Calculations on TiNi2Si2 (space group I4/mmm) with HSE06 hybrid DFT yield a calculated VBM–CBM gap of 0.00 eV.
Calculations on CaTi2Pt2 (space group I4/mmm) with HSEsol yield a calculated VBM–CBM gap of 0.00 eV.
Calculations on K4Cu4SeS3 (space group Imm2) ((010) in-plane biaxial strain of +2.4%, no out-of-plane cell relaxation) with DFT-LDA yield a calculated VBM–CBM gap of 0.16 eV.
With DFT (PBEsol), we obtain for Pb3SSe2 (space group I4/mmm) a calculated VBM–CBM gap of 0.15 eV.
Calculations on WC-type NbN (space group P-6m2) ([11-20], [0001] shear strain component = +2.4%) with HSE06 hybrid DFT yield a calculated VBM–CBM gap of 0.00 eV. Experimentally, unstrained NbN (phase not stated) has a band gap of 0 eV (a metal, no gap).
With r2SCAN meta-GGA, we obtain for GaAl3SbAs3 (space group R3m) (-3.6% [1-100] uniaxial strain, lateral dimensions fixed) a calculated VBM–CBM gap of 0.38 eV.
Calculations on ThSi2-type YSi2 (space group I41/amd) with DFT (PBEsol) yield a calculated VBM–CBM gap of 0.00 eV. As measured, YSi2 (phase not stated) has a band gap of 0 eV (metallic, no gap).
Calculations on Cs2TlVSe4 (space group I-42m) (-2.25% uniaxial strain parallel to [110]) with DFT (PBEsol) yield a calculated VBM–CBM gap of 1.49 eV.
With r2SCAN meta-GGA, we obtain for HgSnAsSb (space group R3m) a calculated VBM–CBM gap of 0.00 eV.
With HSE06 hybrid DFT, we obtain for Ba2GaTaO6 (space group Fm-3m) (in the Ba2InTaO6 lattice) a calculated VBM–CBM gap of 4.92 eV.
Calculations on massicot (PbO) with rev-vdW-DF2 yield a calculated VBM–CBM gap of 1.96 eV. In experiments on it, the band gap is 2.67 eV (orthorhombic, 300 K, indirect).
With r²SCAN50, we obtain for BiSBr (space group P6_3mc) (in the BiSeBr lattice) a calculated VBM–CBM gap of 4.39 eV. As measured, unstrained BiSBr (Pnma) has an optical gap of 1.96 eV (optical absorption).
Calculations on L12 TiRh3 (+1.5% uniaxial strain parallel to [001]) with r2SCAN meta-GGA yield a calculated VBM–CBM gap of 0.00 eV. In the lab, unstrained TiRh3 (Pm-3m) shows a band gap of 0 eV (a metal, no gap).
With HSE06 hybrid DFT, we obtain for Sr2Bi2O7 (space group Imma) a calculated VBM–CBM gap of 1.80 eV.
With HSE06 hybrid DFT, we obtain for CdHg3Zn2Te6 (space group P3m1) a calculated VBM–CBM gap of 0.69 eV.
With DD-r²SCANH, we obtain for In3GaAl2N6 (space group P3m1) (biaxial ε_∥ = +1.2%, (0001) plane) a calculated VBM–CBM gap of 2.00 eV.